At the r²SCAN+rVV10//rev-vdW-DF2 level, the reaction Ru(EtCp)(dmpd)(g) + 25 H2O(g) → Ru(s) + 11 CO2(g) + 3 CO(g) + 35 H2(g) (dmpd: 2,4-dimethylpentadienyl) (remark: this method missed its lab check, putting depositions too far uphill) shows an electronic reaction energy of 18.99 eV, a reaction free energy with each gas at 1 bar (200 °C) of 0.22 eV, a reaction free energy with each gas at 1 bar (300 °C) of -2.36 eV and a reaction free energy with each gas at 1 bar (400 °C) of -5.03 eV. According to optB88-vdW//rev-vdW-DF2, the reaction ZrCl4(g) + 4 SiH2Cl2(g) → ZrSi2(s) + 2 SiCl2(g) + 8 HCl(g), per ZrCl4 consumed (remark: this method missed its lab check, putting depositions too far uphill) has an electronic reaction energy of 9.74 eV, a reaction free energy with each gas at 1 bar (200 °C) of 6.46 eV, a reaction free energy with each gas at 1 bar (300 °C) of 5.82 eV and a reaction free energy with each gas at 1 bar (400 °C) of 5.19 eV. According to r²SCAN+rVV10//rev-vdW-DF2, the reaction Al(CH3CH(CH2)CH3)3(g) + Ru(chd)(CO)3(g) → RuAl(s) + chd(g) + 3 CH3C(CH2)CH3(g) + 3 CO(g) + 3/2 H2(g) (chd: 1,3-cyclohexadiene) (remark: this method missed its lab check, putting depositions too far uphill) has an electronic reaction energy of 3.96 eV, a reaction free energy with each gas at 1 bar (200 °C) of -1.21 eV, a reaction free energy with each gas at 1 bar (300 °C) of -2.15 eV and a reaction free energy with each gas at 1 bar (400 °C) of -3.09 eV. At the r²SCAN+rVV10//rev-vdW-DF2 level, the reaction Ir(MeCp)(chd)(g) + 6 HCOOH(g) → Ir(s) + C6H6(g) + 12 CO(g) + 21/2 H2(g) (chd: 1,3-cyclohexadiene) (remark: this method missed its lab check, putting depositions too far uphill) shows an electronic reaction energy of 15.40 eV, a reaction free energy with each gas at 1 bar (200 °C) of 1.75 eV, a reaction free energy with each gas at 1 bar (300 °C) of -0.53 eV and a reaction free energy with each gas at 1 bar (400 °C) of -2.82 eV. According to RPBE//rev-vdW-DF2, the reaction Hf(CH3)2Cp2(g) + 2 SiH2I2(g) → HfSi(s) + 2 CpH(g) + SiI4(g) + 1/2 C2H4(g) + H2(g) + CH4(g) (remark: this method missed its lab check, putting depositions too far uphill) has an electronic reaction energy of 0.10 eV, a reaction free energy with each gas at 1 bar (200 °C) of -1.28 eV, a reaction free energy with each gas at 1 bar (300 °C) of -1.58 eV and a reaction free energy with each gas at 1 bar (400 °C) of -1.86 eV. At the rev-vdW-DF2 level, the reaction Ni(CH2CHCH2)Cp(g) → Ni(s) + CpH(g) + 1/2 CH2CHCHCH2(g) + 1/2 C2H2(g) (remark: this method missed its lab check, putting depositions too far uphill) shows an electronic reaction energy of 0.83 eV, a reaction free energy with each gas at 1 bar (200 °C) of 0.00 eV, a reaction free energy with each gas at 1 bar (300 °C) of -0.17 eV and a reaction free energy with each gas at 1 bar (400 °C) of -0.32 eV. At the rev-vdW-DF2 level, the reaction MoCp2Cl2(g) + 6 HCHO(g) → Mo(s) + 5 C2H2(g) + 6 CO(g) + 5 H2(g) + 2 HCl(g) (remark: this method missed its lab check, putting depositions too far uphill) shows an electronic reaction energy of 14.21 eV, a reaction free energy with each gas at 1 bar (200 °C) of 4.99 eV, a reaction free energy with each gas at 1 bar (300 °C) of 3.39 eV and a reaction free energy with each gas at 1 bar (400 °C) of 1.77 eV. At the r²SCAN+rVV10//rev-vdW-DF2 level, the reaction Rh(C2H4)2(acac)(g) + 13/2 H2(g) → Rh(s) + 2 CO(g) + 7 CH4(g) (acac: acetylacetonate) (remark: this method missed its lab check, putting depositions too far uphill) shows an electronic reaction energy of -5.00 eV, a reaction free energy with each gas at 1 bar (200 °C) of -5.86 eV, a reaction free energy with each gas at 1 bar (300 °C) of -6.18 eV and a reaction free energy with each gas at 1 bar (400 °C) of -6.46 eV. At the RPBE//rev-vdW-DF2 level, the reaction HfI4(g) + 3/2 (CH3)3CNH2(g) → HfN(s) + CH3C(CH2)CH3(g) + 1/2 CH3C(CH3)NH(g) + 1/2 CH3I(g) + 7/2 HI(g) (remark: this method missed its lab check, putting depositions too far uphill) shows an electronic reaction energy of 3.64 eV, a reaction free energy with each gas at 1 bar (200 °C) of 1.06 eV, a reaction free energy with each gas at 1 bar (300 °C) of 0.65 eV and a reaction free energy with each gas at 1 bar (400 °C) of 0.23 eV. At the optB88-vdW//rev-vdW-DF2 level, the reaction Cu(P(CH3)3)Cp(g) + 1/2 CH3CH(CH3)OH(g) → Cu(s) + CpH(g) + P(CH3)3(g) + 1/2 CH3C(CH3)O(g) (remark: this method missed its lab check, putting depositions too far uphill) shows an electronic reaction energy of -0.04 eV, a reaction free energy with each gas at 1 bar (200 °C) of -0.81 eV, a reaction free energy with each gas at 1 bar (300 °C) of -0.95 eV and a reaction free energy with each gas at 1 bar (400 °C) of -1.08 eV. At the r²SCAN+rVV10//rev-vdW-DF2 level, the conversion of TiI4(g) + 3 SiH3CH3(g) into TiSi2(s) + SiI4(g) + 3 H2(g) + 3 CH4(g) (remark: this method missed its lab check, putting depositions too far uphill) shows an electronic reaction energy of -0.80 eV, a reaction free energy with each gas at 1 bar (200 °C) of -2.00 eV, a reaction free energy with each gas at 1 bar (300 °C) of -2.25 eV and a reaction free energy with each gas at 1 bar (400 °C) of -2.51 eV. According to optB88-vdW//rev-vdW-DF2, the overall reaction 5 Ti[CH3CH(CH3)O]4(g) + 12 SiHCl3(g) → Ti5Si3(s) + 9 SiCl4(g) + 20 CH3C(CH3)O(g) + 16 H2(g) (remark: this method missed its lab check, putting depositions too far uphill) has an electronic reaction energy of 31.58 eV, a reaction free energy with each gas at 1 bar (200 °C) of 8.44 eV, a reaction free energy with each gas at 1 bar (300 °C) of 4.40 eV and a reaction free energy with each gas at 1 bar (400 °C) of 0.36 eV. At the rev-vdW-DF2 level, the reaction 3 HfCpCl3(g) + 21/4 N2H4(g) → Hf3N4(s) + 3 CpH(g) + 3/2 H2(g) + 9/4 N2(g) + 9 HCl(g) + 2 NH3(g) (remark: this method missed its lab check, putting depositions too far uphill) shows an electronic reaction energy of 1.91 eV, a reaction free energy with each gas at 1 bar (200 °C) of -5.52 eV, a reaction free energy with each gas at 1 bar (300 °C) of -6.69 eV and a reaction free energy with each gas at 1 bar (400 °C) of -7.88 eV. According to rev-vdW-DF2, the reaction Co(tmeda)Cl2(g) + 3 AlH(CH3)2(g) → CoAl(s) + 2 AlH(CH3)Cl(g) + 4 C2H4(g) + 2 HCN(g) + 11/2 H2(g) (tmeda: tetramethylethylenediamine) (remark: this method missed its lab check, putting depositions too far uphill) has an electronic reaction energy of 4.05 eV, a reaction free energy with each gas at 1 bar (200 °C) of -3.26 eV, a reaction free energy with each gas at 1 bar (300 °C) of -4.51 eV and a reaction free energy with each gas at 1 bar (400 °C) of -5.77 eV. According to RPBE//rev-vdW-DF2, the reaction W(C6H6)2(g) + 15 O3(g) → W(s) + C6H6(g) + 6 CO2(g) + 15 O2(g) + 3 H2O(g) (remark: this method missed its lab check, putting depositions too far uphill) has an electronic reaction energy of -55.38 eV, a reaction free energy with each gas at 1 bar (200 °C) of -61.38 eV, a reaction free energy with each gas at 1 bar (300 °C) of -62.70 eV and a reaction free energy with each gas at 1 bar (400 °C) of -63.99 eV. According to RPBE//rev-vdW-DF2, the reaction 2 Ni(tmeda)Cl2(g) + 13/3 Al(CH3)3(g) → Ni2Al3(s) + 4/3 AlCl3(g) + 2 tmeda(g) + 13/4 C2H4(g) + 13/2 CH4(g) (tmeda: tetramethylethylenediamine) (remark: this method missed its lab check, putting depositions too far uphill) has an electronic reaction energy of -7.43 eV, a reaction free energy with each gas at 1 bar (200 °C) of -10.89 eV, a reaction free energy with each gas at 1 bar (300 °C) of -11.57 eV and a reaction free energy with each gas at 1 bar (400 °C) of -12.22 eV. At the RPBE//rev-vdW-DF2 level, the reaction CoH(PF3)4(g) + 1/2 H2O2(g) → Co(s) + 4 PF3(g) + H2O(g) (remark: this method missed its lab check, putting depositions too far uphill) shows an electronic reaction energy of -0.31 eV, a reaction free energy with each gas at 1 bar (200 °C) of -3.20 eV, a reaction free energy with each gas at 1 bar (300 °C) of -3.76 eV and a reaction free energy with each gas at 1 bar (400 °C) of -4.31 eV. At the optB88-vdW//rev-vdW-DF2 level, the reaction Ti(N(CH3)2)3Cp(g) + 3/2 (CH3)2NNH2(g) → TiN(s) + CpH(g) + 3/2 HN(CH3)2(g) + 3 CH3NCH2(g) + H2(g) + 1/2 NH3(g) (remark: this method missed its lab check, putting depositions too far uphill) shows an electronic reaction energy of 0.74 eV, a reaction free energy with each gas at 1 bar (200 °C) of -3.08 eV, a reaction free energy with each gas at 1 bar (300 °C) of -3.76 eV and a reaction free energy with each gas at 1 bar (400 °C) of -4.44 eV. At the RPBE//rev-vdW-DF2 level, the reaction 5 W(s) + W(CH3)6(g) → 6 WC(s) + 9 H2(g) (remark: this method missed its lab check, putting depositions too far uphill) shows an electronic reaction energy of -1.57 eV, a reaction free energy with each gas at 1 bar (200 °C) of -7.30 eV, a reaction free energy with each gas at 1 bar (300 °C) of -8.13 eV and a reaction free energy with each gas at 1 bar (400 °C) of -8.98 eV. According to optB88-vdW//rev-vdW-DF2, the reaction Co(iPr-dad)2(g) + Si2Cl6(g) + H2(g) → CoSi2(s) + 6 C2H4(g) + 4 HCN(g) + 6 HCl(g) (iPr-dad: 1,4-diisopropyl-1,4-diazabutadiene) (remark: this method missed its lab check, putting depositions too far uphill) has an electronic reaction energy of 14.10 eV, a reaction free energy with each gas at 1 bar (200 °C) of 3.06 eV, a reaction free energy with each gas at 1 bar (300 °C) of 1.03 eV and a reaction free energy with each gas at 1 bar (400 °C) of -0.99 eV. At the optB88-vdW//rev-vdW-DF2 level, the reaction 67/5 CuAl(s) + Cu(P(CH3)3)Cp(g) → 8/5 Cu9Al4(s) + 3/2 Al4C3(s) + AlP(s) + 7/2 CH4(g) (remark: this method missed its lab check, putting depositions too far uphill) shows an electronic reaction energy of -5.94 eV, a reaction free energy with each gas at 1 bar (200 °C) of -7.33 eV, a reaction free energy with each gas at 1 bar (300 °C) of -7.56 eV and a reaction free energy with each gas at 1 bar (400 °C) of -7.79 eV. At the RPBE//rev-vdW-DF2 level, the reaction 2 Ru(Me-amd)2(CO)2(g) + 6 SiH3Cl(g) → Ru2Si3(s) + 4 CH3NCCH2(g) + 3 SiCl2(g) + 4 HCN(g) + 4 CO(g) + 15 H2(g) (Me-amd: N,N'-dimethylacetamidinate) (remark: this method missed its lab check, putting depositions too far uphill) shows an electronic reaction energy of 15.54 eV, a reaction free energy with each gas at 1 bar (200 °C) of -1.44 eV, a reaction free energy with each gas at 1 bar (300 °C) of -4.43 eV and a reaction free energy with each gas at 1 bar (400 °C) of -7.43 eV. According to optB88-vdW//rev-vdW-DF2, the reaction Pt(CH2CHCH2)2(g) + SiH3N(CH3)2(g) → PtSi(s) + 2 CH3CHCH2(g) + CH3NCH2(g) + H2(g) (remark: this method missed its lab check, putting depositions too far uphill) has an electronic reaction energy of -1.85 eV, a reaction free energy with each gas at 1 bar (200 °C) of -3.36 eV, a reaction free energy with each gas at 1 bar (300 °C) of -3.66 eV and a reaction free energy with each gas at 1 bar (400 °C) of -3.96 eV. At the r²SCAN+rVV10//rev-vdW-DF2 level, the overall reaction 3 MoI4(g) + 13 SiCl4(g) + 8 H2(g) ⟶ Mo3Si(s) + 12 SiCl3I(g) + 16 HCl(g) (remark: this method missed its lab check, putting depositions too far uphill) shows an electronic reaction energy of 8.02 eV, a reaction free energy with each gas at 1 bar (200 °C) of 4.59 eV, a reaction free energy with each gas at 1 bar (300 °C) of 3.86 eV and a reaction free energy with each gas at 1 bar (400 °C) of 3.15 eV. At the r²SCAN+rVV10//rev-vdW-DF2 level, the reaction Zr(N(CH3)2)4(g) + 3 Al(C2H5)3(g) → ZrAl3(s) + 4 CH3NCH2(g) + 9 C2H4(g) + 13/2 H2(g) (remark: this method missed its lab check, putting depositions too far uphill) shows an electronic reaction energy of 13.96 eV, a reaction free energy with each gas at 1 bar (200 °C) of 2.43 eV, a reaction free energy with each gas at 1 bar (300 °C) of 0.43 eV and a reaction free energy with each gas at 1 bar (400 °C) of -1.57 eV. According to r²SCAN+rVV10//rev-vdW-DF2, the reaction Ni(iPr-dad)2(g) + 1/2 [AlCl3]2(g) + 3/2 H2(g) → NiAl(s) + 2 iPr-dad(g) + 3 HCl(g) (iPr-dad: 1,4-diisopropyl-1,4-diazabutadiene) (remark: this method missed its lab check, putting depositions too far uphill) has an electronic reaction energy of 3.43 eV, a reaction free energy with each gas at 1 bar (200 °C) of 1.55 eV, a reaction free energy with each gas at 1 bar (300 °C) of 1.18 eV and a reaction free energy with each gas at 1 bar (400 °C) of 0.81 eV. At the optB88-vdW//rev-vdW-DF2 level, the reaction Mo(PF3)6(g) + 4 SiH2I2(g) → MoSi2(s) + 2 SiI4(g) + 6 PF3(g) + 4 H2(g) (remark: this method missed its lab check, putting depositions too far uphill) shows an electronic reaction energy of 1.77 eV, a reaction free energy with each gas at 1 bar (200 °C) of -3.35 eV, a reaction free energy with each gas at 1 bar (300 °C) of -4.30 eV and a reaction free energy with each gas at 1 bar (400 °C) of -5.24 eV. According to RPBE//rev-vdW-DF2, the reaction Sc(Me-amd)Cp2(g) + 4 Al(CH3)3(g) → Al3Sc(s) + AlCp(g) + 19/2 C2H4(g) + 2 HCN(g) + 5 H2(g) (Me-amd: N,N'-dimethylacetamidinate) (remark: this method missed its lab check, putting depositions too far uphill) has an electronic reaction energy of 11.41 eV, a reaction free energy with each gas at 1 bar (200 °C) of 2.99 eV, a reaction free energy with each gas at 1 bar (300 °C) of 1.48 eV and a reaction free energy with each gas at 1 bar (400 °C) of -0.01 eV. At the RPBE//rev-vdW-DF2 level, the reaction TaH3Cp2(g) + 2 SiH4(g) → TaSi2(s) + 5 C2H2(g) + 11/2 H2(g) (remark: this method missed its lab check, putting depositions too far uphill) shows an electronic reaction energy of 9.01 eV, a reaction free energy with each gas at 1 bar (200 °C) of 3.23 eV, a reaction free energy with each gas at 1 bar (300 °C) of 2.16 eV and a reaction free energy with each gas at 1 bar (400 °C) of 1.06 eV. According to rev-vdW-DF2, the reaction HfBr4(g) + 2 Si2H6(g) → HfSi2(s) + 2 SiBr2(g) + 6 H2(g), per HfBr4 consumed (remark: this method missed its lab check, putting depositions too far uphill) has an electronic reaction energy of 2.73 eV, a reaction free energy with each gas at 1 bar (200 °C) of -0.23 eV, a reaction free energy with each gas at 1 bar (300 °C) of -0.78 eV and a reaction free energy with each gas at 1 bar (400 °C) of -1.34 eV. According to rev-vdW-DF2, the reaction Mo((CH3)3CN)2(N(CH3)2)2(g) + N2H4(g) → MoN(s) + 2 CH3C(CH2)CH3(g) + 4 HCN(g) + 7 H2(g) + 1/2 N2(g) (remark: this method missed its lab check, putting depositions too far uphill) has an electronic reaction energy of 7.56 eV, a reaction free energy with each gas at 1 bar (200 °C) of -2.00 eV, a reaction free energy with each gas at 1 bar (300 °C) of -3.59 eV and a reaction free energy with each gas at 1 bar (400 °C) of -5.19 eV. According to optB88-vdW//rev-vdW-DF2, the reaction Ti(CH3CH(CH3)O)4(g) + 5 AlH(CH3)2(g) → TiAl(s) + 4 Al(CH3CH(CH3)O)(CH3)2(g) + 3/2 H2(g) + 2 CH4(g) (remark: this method missed its lab check, putting depositions too far uphill) has an electronic reaction energy of -3.30 eV, a reaction free energy with each gas at 1 bar (200 °C) of -3.45 eV, a reaction free energy with each gas at 1 bar (300 °C) of -3.54 eV and a reaction free energy with each gas at 1 bar (400 °C) of -3.62 eV.